Simulation summary

r2SCAN+D4 gives Ar2Hg (space group P-3m1) (remark: or more) an electron mass in the heaviest direction of 50 mₑ and a hole mass in the heaviest direction of 50 mₑ. r2SCAN meta-GGA predicts that LiLa4AgO8 (space group Cmmm) (remark: or more) has an electron mass in the heaviest direction of 50 mₑ. r2SCAN+rVV10 gives Mn2I3Br (space group P3m1) (remark: or more) an electron mass in the heaviest direction of 50 mₑ and a hole mass in the heaviest direction of 50 mₑ. r2SCAN+rVV10 gives RbCrI3 (space group C2/c) (remark: or more) an electron mass in the heaviest direction of 50 mₑ.